crystal & symmetry & system & functional & result \\
\hline
MgAl2Te4 & Ama2, No. 40 & lattice parameters set to MgGa2Te4 values & DFT (LDA) & computed band gap 0.93 eV \\
Ti2Rh & I4/mmm, No. 139 & +1.5% [001] uniaxial strain & BLYP & density of states N(E) averaged over approximately E_F ± 0.2 eV 0.500 states/eV per atom; mean Fermi speed 4.012 10⁵ m/s \\
Sc3Ir2Mg3 & P-62m, No. 189 & - & DFT (PBEsol) & enthalpy of formation -0.49 eV per atom \\
CrCo2 & Pnma, No. 62 & - & MACE-MPA-0 (machine-learned potential) & incompressibility 240 GPa \\